Simulation summary

Al(CH₃)₃* + IrF₆* -> Al(CH₃)₃F* + IrF₅* on Al/Ir-terminated IrAl (110) was studied in harmonic transition-state theory on rev-vdW-DF2 (remark: this method missed its lab check on barriers; a bond is so stretched that an adsorbate may be little more than its pieces; the surface itself rearranges; the barrier may be far too high, as the path may not begin at the reactant's lowest pose; only an estimate, as no saddle converged), where its lg(k_f/s⁻¹) at 200 °C, site-normalised, unit coverages equals 4.1, its lg(k_f/s⁻¹) at 300 °C, site-normalised, unit coverages equals 5.4 and its lg(k_f/s⁻¹) at 400 °C, site-normalised, unit coverages equals 6.3. Within harmonic transition-state theory on RPBE//rev-vdW-DF2, the reaction SiHN(CH3)2* → N(CH3)2* + SiH* on Si-terminated tetragonal MoSi2(112) (remark: the surface itself rearranges) is found to have a log10 k_fwd (s⁻¹) at 200 °C of 13.0, a log10 k_fwd (s⁻¹) at 300 °C of 13.1, a log10 k_fwd (s⁻¹) at 400 °C of 13.1 and a log₁₀(k_−1/s⁻¹), reverse step, per site with θ = 1 for each reacting adsorbate, T = 300 °C of 9.7. the reaction Ru(Me-amd)2(CO)2* → Ru(Me-amd)(CO)2* + Me-amd* on Ru(0001) precovered with 10.1 H per nm² (1.59 nm² cell, Me-amd: N,N'-dimethylacetamidinate) was studied in harmonic transition-state theory on RPBE//rev-vdW-DF2 (remark: the search may have missed a lower arrangement of the layer; DFT didn't follow the whole path; may be too fast, as any rise to the separated fragments isn't counted; the reactant is unbound in this method, so this means little), where its log10 k_fwd (s⁻¹) at 200 °C equals 11.7, its log10 k_fwd (s⁻¹) at 300 °C equals 12.0 and its log10 k_fwd (s⁻¹) at 400 °C equals 12.2. Mo(OH)Cl* → Mo(OH)* + Cl* on the Mo/N-terminated β-Mo₂N(001) surface was studied in harmonic transition-state theory on rev-vdW-DF2 (remark: this method missed its lab check on barriers), where its log10 k_fwd (s⁻¹) at 200 °C equals 6.0, its log10 k_fwd (s⁻¹) at 300 °C equals 7.4, its log10 k_fwd (s⁻¹) at 400 °C equals 8.4 and its log₁₀(k_−1/s⁻¹), reverse step, per site with θ = 1 for each reacting adsorbate, T = 300 °C equals 9.3. the reaction of adsorbed Nb(CH₃)₂ with adsorbed H to form adsorbed Nb(CH₃) and adsorbed CH₄ on the Si-terminated (101̄2) facet of NbSi₂ was studied in harmonic transition-state theory on optB88-vdW//rev-vdW-DF2 (remark: the same calculation in rev-vdW-DF2 missed its lab check on barriers; a bond is so stretched that an adsorbate may be little more than its pieces; the surface itself rearranges; the saddle is only one stage's, and another may be higher; the path may not begin at the reactant's pose; DFT didn't follow the whole path), where its lg(k_f/s⁻¹) at 200 °C, site-normalised, unit coverages equals 4.5, its lg(k_f/s⁻¹) at 300 °C, site-normalised, unit coverages equals 6.0 and its lg(k_f/s⁻¹) at 400 °C, site-normalised, unit coverages equals 7.1. Within harmonic transition-state theory on rev-vdW-DF2, the reaction PO* → O* + P* on Ir(211) (remark: this method missed its lab check on barriers) is found to have a log10 k_fwd (s⁻¹) at 200 °C of 4.7, a log10 k_fwd (s⁻¹) at 300 °C of 6.1, a log10 k_fwd (s⁻¹) at 400 °C of 7.0 and a log₁₀(k_−1/s⁻¹), reverse step, per site with θ = 1 for each reacting adsorbate, T = 300 °C of 2.3. Within harmonic transition-state theory on RPBE//rev-vdW-DF2, RhO(chd)* → RhO* + chd* on the Rh(211) surface (chd: 1,3-cyclohexadiene) (remark: the barrier may be too low, as DFT didn't follow the whole path) is found to have a log10 k_fwd (s⁻¹) at 200 °C of 11.0, a log10 k_fwd (s⁻¹) at 300 °C of 11.3, a log10 k_fwd (s⁻¹) at 400 °C of 11.5 and a log₁₀(k_−1/s⁻¹), reverse step, per site with θ = 1 for each reacting adsorbate, T = 300 °C of 5.6. the H-elimination step cyclo[CCHCHCHCH]* → cyclo[CCCHCHCH]* + H* on an Mo(111) slab was studied in harmonic transition-state theory on RPBE//rev-vdW-DF2, where its log10 k_fwd (s⁻¹) at 200 °C equals 8.0, its log10 k_fwd (s⁻¹) at 300 °C equals 8.9, its log10 k_fwd (s⁻¹) at 400 °C equals 9.5 and its log₁₀(k_−1/s⁻¹), reverse step, per site with θ = 1 for each reacting adsorbate, T = 300 °C equals 2.9. Within harmonic transition-state theory on rev-vdW-DF2, Sc(CH₃CH(CH₂)CH₃)I2(ad) → ScI₂(ad) + CH₃CH(CH₂)CH₃(ad) on Al₃Sc(111) (Al/Sc termination) (remark: this method missed its lab check on barriers; the saddle is mainly another motion than the bond's breaking) is found to have a log10 k_fwd (s⁻¹) at 200 °C of 5.5, a log10 k_fwd (s⁻¹) at 300 °C of 6.7, a log10 k_fwd (s⁻¹) at 400 °C of 7.5 and a log₁₀(k_−1/s⁻¹), reverse step, per site with θ = 1 for each reacting adsorbate, T = 300 °C of 9.1. the reaction CH3CO* → CH3* + CO* on W(110) was studied in harmonic transition-state theory on rev-vdW-DF2 (remark: this method missed its lab check on barriers), where its log10 k_fwd (s⁻¹) at 200 °C equals -1.8, its log10 k_fwd (s⁻¹) at 300 °C equals 0.9, its log10 k_fwd (s⁻¹) at 400 °C equals 2.8 and its log₁₀(k_−1/s⁻¹), reverse step, per site with θ = 1 for each reacting adsorbate, T = 300 °C equals 0.4. the reaction C2* → 2 C* on Ru/Si-terminated CsCl-type RuSi(110) was studied in harmonic transition-state theory on optB88-vdW//rev-vdW-DF2 (remark: the same calculation in rev-vdW-DF2 missed its lab check on barriers; the surface itself rearranges; only an estimate, as no saddle converged), where its log10 k_fwd (s⁻¹) at 200 °C equals -1.0, its log10 k_fwd (s⁻¹) at 300 °C equals 1.4, its log10 k_fwd (s⁻¹) at 400 °C equals 3.1 and its log₁₀(k_−1/s⁻¹), reverse step, per site with θ = 1 for each reacting adsorbate, T = 300 °C equals 2.9. CH₃NH₂(ads) → CH₃NH(ads) + H(ads) on ε-TaN(101̄1) (N termination) was studied in harmonic transition-state theory on r2SCAN+rVV10//rev-vdW-DF2 (remark: the same calculation in rev-vdW-DF2 missed its lab check on barriers), where its log10 k_fwd (s⁻¹) at 200 °C equals 5.3, its log10 k_fwd (s⁻¹) at 300 °C equals 6.6, its log10 k_fwd (s⁻¹) at 400 °C equals 7.6, its log₁₀(k_−1/s⁻¹), reverse step, per site with θ = 1 for each reacting adsorbate, T = 300 °C equals -4.2 and its log10 of the reaction probability per gas-surface collision at 300 °C equals 0.0. Within harmonic transition-state theory on RPBE//rev-vdW-DF2, the reaction CH3N(CH3)NH* → N(CH3)2* + NH* on N/Ti-terminated TiN(100) is found to have a log10 k_fwd (s⁻¹) at 200 °C of 4.4, a log10 k_fwd (s⁻¹) at 300 °C of 6.0, a log10 k_fwd (s⁻¹) at 400 °C of 7.1 and a log₁₀(k_−1/s⁻¹), reverse step, per site with θ = 1 for each reacting adsorbate, T = 300 °C of -3.1. Within harmonic transition-state theory on optB88-vdW//rev-vdW-DF2, the elementary step cyclo[CH(SiH₂)CHCHCHCH]* → cyclo[CH(SiH)CHCHCHCH]* + H* over Si-terminated PtSi(011) (lattice parameters b < a < c) (remark: the same calculation in rev-vdW-DF2 missed its lab check on barriers; the barrier may be too low, as DFT didn't follow the whole path) is found to have a log10 k_fwd (s⁻¹) at 200 °C of 5.3, a log10 k_fwd (s⁻¹) at 300 °C of 6.7, a log10 k_fwd (s⁻¹) at 400 °C of 7.6 and a log₁₀(k_−1/s⁻¹), reverse step, per site with θ = 1 for each reacting adsorbate, T = 300 °C of 5.0. the surface reaction Al(C₂H₅)₃Cl(ads) + RuCl(CO)₃(ads) → Al(C₂H₅)₂Cl(ads) + Ru(C₂H₅)Cl(CO)₃(ads) on Al-terminated RuAl(100) was studied in harmonic transition-state theory on optB88-vdW//rev-vdW-DF2 (remark: the same calculation in rev-vdW-DF2 missed its lab check on barriers; a pose with a barely broken bond is lower; the barrier may be too low, as DFT didn't follow the whole path; the barrier may be far too high, as the path may not begin at the reactant's lowest pose; an earlier saddle may be higher), where its lg(k_f/s⁻¹) at 200 °C, site-normalised, unit coverages equals -9.5, its lg(k_f/s⁻¹) at 300 °C, site-normalised, unit coverages equals -5.4 and its lg(k_f/s⁻¹) at 400 °C, site-normalised, unit coverages equals -2.6. the surface step H₂O* + Cl* ⟶ HCl* + OH* on tetragonal WSi₂(112) terminated by Si was studied in harmonic transition-state theory on RPBE//rev-vdW-DF2 (remark: a lower minimum lies just before the saddle), where its lg(k_f/s⁻¹) at 200 °C, site-normalised, unit coverages equals 8.9, its lg(k_f/s⁻¹) at 300 °C, site-normalised, unit coverages equals 9.4 and its lg(k_f/s⁻¹) at 400 °C, site-normalised, unit coverages equals 9.8. Within harmonic transition-state theory on RPBE//rev-vdW-DF2, loss of one H atom from adsorbed N(CH₃)₂ to the surface, forming CH₃NCH₂* and H*, on Si-terminated TiSi₂ (C54) (111) is found to have a log10 k_fwd (s⁻¹) at 200 °C of -0.4, a log10 k_fwd (s⁻¹) at 300 °C of 1.9, a log10 k_fwd (s⁻¹) at 400 °C of 3.6 and a log₁₀(k_−1/s⁻¹), reverse step, per site with θ = 1 for each reacting adsorbate, T = 300 °C of 4.0. the NH* + O* → OH* + N* step on the Si-terminated (110) facet of Mo₅Si₃ was studied in harmonic transition-state theory on rev-vdW-DF2 (remark: this method missed its lab check on barriers), where its lg(k_f/s⁻¹) at 200 °C, site-normalised, unit coverages equals -6.1, its lg(k_f/s⁻¹) at 300 °C, site-normalised, unit coverages equals -2.7, its lg(k_f/s⁻¹) at 400 °C, site-normalised, unit coverages equals -0.3 and its log₁₀(k_−1/s⁻¹), reverse step, per site with θ = 1 for each reacting adsorbate, T = 300 °C equals 5.3. the reaction CH3C(CH2)NH* → CH3C(CH2)N* + H* on Cu(111) was studied in harmonic transition-state theory on rev-vdW-DF2 (remark: this method missed its lab check on barriers), where its log10 k_fwd (s⁻¹) at 200 °C equals -2.9, its log10 k_fwd (s⁻¹) at 300 °C equals -0.1, its log10 k_fwd (s⁻¹) at 400 °C equals 1.8 and its log₁₀(k_−1/s⁻¹), reverse step, per site with θ = 1 for each reacting adsorbate, T = 300 °C equals 4.2. CF₃C(O)CC(CF₃)O(a) → CF₂C(O)CC(CF₃)O(a) + F(a) on the Al-terminated (001) face of θ-CuAl₂ was studied in harmonic transition-state theory on optB88-vdW//rev-vdW-DF2 (remark: the same calculation in rev-vdW-DF2 missed its lab check on barriers), where its log10 k_fwd (s⁻¹) at 200 °C equals 12.1, its log10 k_fwd (s⁻¹) at 300 °C equals 12.1, its log10 k_fwd (s⁻¹) at 400 °C equals 12.2 and its log₁₀(k_−1/s⁻¹), reverse step, per site with θ = 1 for each reacting adsorbate, T = 300 °C equals -3.8. the reaction Al(CH3O)* → Al* + CH3O* on Al-terminated Al3Ta(110) was studied in harmonic transition-state theory on optB88-vdW//rev-vdW-DF2 (remark: the same calculation in rev-vdW-DF2 missed its lab check on barriers; no saddle, as the path falls straight to the products), where its log10 k_fwd (s⁻¹) at 200 °C equals 10.1, its log10 k_fwd (s⁻¹) at 300 °C equals 10.6, its log10 k_fwd (s⁻¹) at 400 °C equals 11.0 and its log₁₀(k_−1/s⁻¹), reverse step, per site with θ = 1 for each reacting adsorbate, T = 300 °C equals 7.5. Within harmonic transition-state theory on r2SCAN+rVV10//rev-vdW-DF2, H–O bond scission of OH* to H* + O* over the Al/Rh termination of RhAl(110) (remark: the same calculation in rev-vdW-DF2 missed its lab check on barriers) is found to have a log10 k_fwd (s⁻¹) at 200 °C of 5.0, a log10 k_fwd (s⁻¹) at 300 °C of 6.3, a log10 k_fwd (s⁻¹) at 400 °C of 7.3 and a log₁₀(k_−1/s⁻¹), reverse step, per site with θ = 1 for each reacting adsorbate, T = 300 °C of 1.8. Within harmonic transition-state theory on r2SCAN+rVV10//rev-vdW-DF2, the H-elimination step cyclo[CCHCH₂CH₂CHCH]* → cyclo[CCHCH₂CHCHCH]* + H* on an Co(0001) slab (remark: the same calculation in rev-vdW-DF2 missed its lab check on barriers) is found to have a log10 k_fwd (s⁻¹) at 200 °C of 10.6, a log10 k_fwd (s⁻¹) at 300 °C of 11.0, a log10 k_fwd (s⁻¹) at 400 °C of 11.3 and a log₁₀(k_−1/s⁻¹), reverse step, per site with θ = 1 for each reacting adsorbate, T = 300 °C of 7.1.